CaGeTe2 (space group Pm); r2SCAN+rVV10; magnetic moment 0.00 μB per atom
Sr2ZnSn3 (space group P63/mmc); DFT-r2SCAN; magnetic moment 0.00 μB per atom
B2C2Ca (space group I4/mcm); DFT-r2SCAN; magnetic moment 0.00 μB per atom
C6H6O8N4 (space group P21/c); r2SCAN+rVV10; magnetic moment 0.00 μB per atom